amorphous Ga-Zn oxide (Ga:Zn = 1:2), O atom (neighbours Zn at 1.94 Å (which has 4 O), Zn at 1.96 Å (4 O), Zn at 2.12 Å (4 O), Zn at 2.12 Å (4 O)), defect-free, quenched sample 1, 1 eV broadening, energy scale calibrated to ZnO's measured peak / LAK with a full core hole on r2SCAN geometries (remark: not checked against measurements; a learned potential made the glass) / O K-edge absorption intensity at the top of peak 1 of 2 (as a cross section): 1.11 Mb / O K-edge XAS intensity at the top of peak 2 of 2 (as a cross section): 0.44 Mb
amorphous InGaZnO4 (cooled at 270 K/ps), O atom (neighbours Ga at 1.88 Å (which has 5 O), In at 2.01 Å (5 O), In at 2.09 Å (6 O)), defect-free, quenched sample 8, rearranged to a lower form, 1 eV broadening, energy scale calibrated to ZnO's measured peak / LAK with a full core hole on r2SCAN geometries (remark: not checked against measurements; a learned potential made the glass) / O K-edge absorption intensity at the top of peak 1 of 4 (as a cross section): 0.57 Mb / O K-edge XAS intensity at the top of peak 2 of 4 (as a cross section): 0.78 Mb / σ_peak (O K-edge XAS, peak 3 of 4): 0.74 Mb / photoabsorption cross-section σ at O K-edge peak 4 of 4: 0.43 Mb
non-crystalline In–Ga–Zn oxide with [In]:[Ga]:[Zn] = 4:2:3, O atom (neighbours Ga at 1.96 Å (which has 4 O), Zn at 2.00 Å (4 O), Ga at 2.01 Å (5 O), In at 2.40 Å (6 O)), melt-quench model no. 5, without defects, 1 eV smearing, energy calibration from the experimental ZnO peak position / r2SCAN with a full core hole (remark: not checked against measurements; a learned potential made the glass) / O K-edge absorption intensity at the top of peak 1 of 2 (as a cross section): 1.41 Mb / O K-edge XAS intensity at the top of peak 2 of 2 (as a cross section): 0.97 Mb
non-crystalline In–Ga–Zn oxide with [In]:[Ga]:[Zn] = 1:4:1, O atom (neighbours Ga at 1.83 Å (which has 4 O), Ga at 1.87 Å (5 O), Ga at 1.97 Å (6 O)), melt-quench model no. 2, without defects, 1 eV smearing, energy calibration from the experimental ZnO peak position / LAK with a full core hole on r2SCAN geometries (remark: not checked against measurements; a learned potential made the glass) / O K-edge absorption intensity at the top of peak 1 of 4 (as a cross section): 1.20 Mb / O K-edge XAS intensity at the top of peak 2 of 4 (as a cross section): 0.68 Mb / σ_peak (O K-edge XAS, peak 3 of 4): 0.77 Mb / photoabsorption cross-section σ at O K-edge peak 4 of 4: 0.38 Mb
amorphous Ga-Zn mixed oxide with a molar Ga-to-Zn ratio of 1:1, O atom (neighbours Ga at 1.83 Å (which has 4 O), Zn at 1.92 Å (4 O), Zn at 2.00 Å (3 O); 3.23 Å from the defect) at an O vacancy (charge 0; the missing O was bonded to 4 Zn; nearest metals Zn at 1.8 Å, Zn at 1.8 Å, Zn at 1.9 Å, Zn at 3.0 Å and Ga at 3.3 Å), 1 eV smearing, energy calibration from the experimental ZnO peak position / LAK with a full core hole on r2SCAN geometries (remark: not checked against measurements; a learned potential made the glass) / O K-edge absorption intensity at the top of peak 1 of 4 (as a cross section): 0.81 Mb / O K-edge XAS intensity at the top of peak 2 of 4 (as a cross section): 0.93 Mb / σ_peak (O K-edge XAS, peak 3 of 4): 0.64 Mb / photoabsorption cross-section σ at O K-edge peak 4 of 4: 0.50 Mb
amorphous In-Ga-Zn oxide (In:Ga:Zn = 4:1:1), O atom (neighbours Ga at 1.89 Å (which has 4 O), Ga at 1.89 Å (4 O), In at 2.27 Å (5 O), In at 2.28 Å (6 O); 2.49 Å from the defect) at an O vacancy (charge +2; the missing O was bonded to 3 In and 1 Ga; nearest metals Ga at 2.3 Å, In at 2.6 Å, In at 2.6 Å, In at 2.6 Å and Zn at 2.7 Å), 1 eV broadening, energy scale calibrated to ZnO's measured peak / r2SCAN with half a core hole (remark: not checked against measurements; a learned potential made the glass) / O K-edge absorption intensity at the top of peak 1 of 2 (as a cross section): 1.02 Mb / O K-edge XAS intensity at the top of peak 2 of 2 (as a cross section): 1.39 Mb
amorphous In-Ga mixed oxide with a molar In-to-Ga ratio of 1:2, O atom (neighbours Ga at 1.91 Å (which has 5 O), In at 2.14 Å (5 O), In at 2.16 Å (5 O)), melt-quench model no. 5, without defects, 1 eV smearing, energy calibration from the experimental ZnO peak position / LAK with a full core hole on r2SCAN geometries (remark: not checked against measurements; a learned potential made the glass) / O K-edge absorption intensity at the top of peak 1 of 2 (as a cross section): 0.96 Mb / O K-edge XAS intensity at the top of peak 2 of 2 (as a cross section): 0.88 Mb
amorphous In-Zn mixed oxide with a molar In-to-Zn ratio of 1:3, O atom (neighbours Zn at 1.96 Å (which has 4 O), Zn at 2.01 Å (4 O), Zn at 2.03 Å (4 O), In at 2.14 Å (5 O)), melt-quench model no. 7, without defects, 1 eV smearing, energy calibration from the experimental ZnO peak position / r2SCAN with half a core hole (remark: not checked against measurements; a learned potential made the glass) / O K-edge absorption intensity at the top of peak 1 of 3 (as a cross section): 1.16 Mb / O K-edge XAS intensity at the top of peak 2 of 3 (as a cross section): 1.25 Mb / σ_peak (O K-edge XAS, peak 3 of 3): 0.52 Mb